Relaxed structures from a DFT study of these cases:
- a regular Ge-Ge bond with added O near the interface of GeO2 on Ge(001)
- a regular Ge-Ge bond near the interface of GeO2 on Ge(001)

They can include metastable forms and reference structures, such as a clean host or a free molecule. Learned potentials proposed many of the starting structures, and made any amorphous part.

A periodic cell (Ge124H6O63), relaxed in r2SCAN:
193
Lattice="11.3532 0 0 0 11.3532 0 0.4811 -0.3806 28.5721" pbc="T T T"
O 5 4.832 0.105
H 4.346 9.281 0.056
O 5.782 0.58 0.577
O 3.157 2.825 0.817
O 8.571 8.226 0.782
H 11.14 5.428 1.016
Ge 7.209 1.368 1.309
Ge 2.028 7.435 1.282
Ge 9.756 9.468 1.308
Ge 1.965 1.648 1.436
Ge 4.276 4.026 1.509
Ge 10.178 4.359 1.527
Ge 3.859 9.166 1.482
Ge 7.447 7.109 1.656
Ge 8.596 11.184 2.645
Ge 2.937 5.63 2.744
Ge 0.188 8.391 2.652
Ge 3.047 11.175 2.701
Ge 0.173 2.746 2.75
Ge 5.911 2.786 2.827
Ge 5.728 8.35 2.854
Ge 8.736 5.591 3.023
Ge 10.064 1.259 4.083
Ge 1.516 9.873 4.143
Ge 4.483 1.251 4.154
Ge 1.544 4.191 4.191
Ge 7.179 9.854 4.169
Ge 7.253 4.164 4.314
Ge 4.389 6.902 4.273
Ge 10.21 7.04 4.264
Ge 3.012 2.716 5.531
Ge 8.7 2.682 5.597
Ge 2.953 8.416 5.577
Ge 8.667 8.448 5.568
Ge 0.107 11.251 5.582
Ge 5.804 5.538 5.708
Ge 0.193 5.576 5.684
Ge 5.845 11.249 5.657
Ge 1.564 1.32 6.969
Ge 10.094 4.128 7.029
Ge 7.26 7.015 7.014
Ge 4.392 9.815 7.016
Ge 10.057 9.844 7.032
Ge 7.277 1.304 7.057
Ge 4.386 4.095 7.061
Ge 1.598 6.999 7.071
Ge 2.975 -0.1 8.404
Ge 0.172 2.719 8.436
Ge 8.659 5.567 8.413
Ge 5.828 8.41 8.442
Ge 11.485 8.412 8.434
Ge 8.669 -0.109 8.489
Ge 5.833 2.703 8.46
Ge 2.999 5.553 8.478
Ge 7.249 4.157 9.843
Ge 10.064 6.981 9.844
Ge 1.571 9.828 9.828
Ge 4.392 1.293 9.859
Ge 10.116 1.307 9.881
Ge 1.571 4.124 9.886
Ge 4.432 6.98 9.88
Ge 7.226 9.827 9.892
Ge 11.489 5.573 11.249
Ge 0.194 -0.127 11.281
Ge 5.784 -0.116 11.298
Ge 3 2.704 11.306
Ge 8.679 2.755 11.25
Ge 5.831 5.537 11.29
Ge 2.986 8.42 11.256
Ge 8.657 8.396 11.287
Ge 7.225 1.352 12.637
Ge 1.557 6.991 12.648
Ge 1.612 1.256 12.738
Ge 4.409 4.139 12.732
Ge 10.098 4.161 12.689
Ge 7.22 6.976 12.705
Ge 4.336 9.849 12.746
Ge 10.124 9.798 12.683
Ge 8.718 -0.04 13.975
Ge 5.835 2.707 14.144
Ge 11.518 2.697 14.056
Ge 2.946 5.591 14.079
Ge 8.645 5.562 14.112
Ge 0.237 8.43 14.141
Ge 5.721 8.352 14.097
Ge 2.943 -0.16 14.302
Ge 7.22 9.889 15.272
Ge 10.189 1.212 15.474
Ge 1.628 4.076 15.473
Ge 10.246 6.859 15.501
Ge 4.49 1.259 15.647
Ge 7.254 4.142 15.557
Ge 4.237 7.024 15.607
Ge 1.415 9.844 15.816
Ge 8.783 8.518 16.464
Ge 8.962 2.864 16.755
Ge 5.639 5.47 16.839
Ge 6.004 -0.198 16.914
Ge 3.345 3.047 16.933
Ge 11.385 5.205 16.909
Ge 0.557 0.485 17.106
Ge 2.913 8.428 17.245
O 10.066 4.115 17.338
O 4.504 4.279 17.531
H 6.947 0.629 17.783
O 6.435 6.504 18.084
O 8.593 8.987 18.125
H 0.598 5.648 18.237
O 8.462 2.164 18.318
O 10.667 -0.022 18.355
O 2.538 2.55 18.433
Ge 4.676 9.732 18.364
O 2.142 7.459 18.607
O 3.946 -0.256 19.239
O 10.736 7.506 19.33
O 6.775 3.944 19.548
O 5.545 8.771 19.598
Ge 6.368 7.234 19.685
Ge 9.266 8.411 19.656
Ge 8.271 3.032 19.809
Ge 1.01 8.03 19.823
O 1.131 9.773 19.776
Ge 11.054 10.787 19.947
Ge 2.634 3.003 20.112
O 9.668 4.005 20.172
O 3.877 4.197 20.34
O 7.995 7.454 20.332
O 1.151 3.803 20.529
O 9.722 9.817 20.587
Ge 5.549 4.432 20.718
Ge 3.978 0.243 20.901
O 5.663 6.168 20.886
O 11.468 0.767 20.965
O 2.861 1.567 21.076
O 8.058 1.925 21.144
O 5.604 0.742 21.306
Ge 10.965 3.915 21.337
O 1.283 7.571 21.488
O 3.526 10.229 21.874
Ge 6.594 1.934 22.104
O 10.869 5.453 22.112
O 5.935 3.561 22.186
O 10.689 2.77 22.619
O 5.71 8.426 22.581
Ge 11.236 1.115 22.661
Ge 0.442 6.743 22.793
Ge 4.437 9.507 23.169
O 10.059 0.002 23.253
O 3.416 2.85 23.602
O 10.475 7.588 23.63
O 1.296 0.987 23.685
O 6.999 1.533 23.735
O 7.73 6.452 23.705
Ge 6.137 7.199 23.786
O 1.721 6.256 23.891
H 3.93 3.562 24.002
O 4.694 6.159 23.963
O 3.239 8.637 24.096
O 5.032 10.844 24.128
Ge 3.202 6.949 24.548
Ge 6.568 0.109 24.642
Ge 2.115 2.241 24.59
Ge 9.263 6.749 24.614
O 7.929 10.361 24.625
Ge 9.527 -0.269 24.903
O 1.006 3.554 24.886
O 10.059 5.265 25.106
O 6.044 8.257 25.191
O 10.481 9.791 25.561
H 9.503 0.983 25.754
O 2.821 1.519 26.015
Ge 11.25 4.321 25.979
O 8.752 7.643 26.046
O 6.418 0.685 26.288
O 3.101 6.723 26.282
Ge 7.109 8.026 26.545
O 1.706 10.189 26.469
O 10.385 3.018 26.785
O 0.46 7.731 26.897
Ge 11.532 9.45 26.886
Ge 2.662 0.152 27.074
O 0.873 5.11 27.209
O 6.399 6.615 27.284
Ge 1.745 6.638 27.421
O 6.925 9.469 27.517
O 4.2 10.764 27.459
O 8.114 4.351 27.645
Ge 5.939 10.943 27.553
Ge 9.356 3.229 28.205
Ge 6.947 5.411 28.439
O 10.815 9.916 28.418
O 1.778 0.652 28.499
O 8.607 1.653 28.512
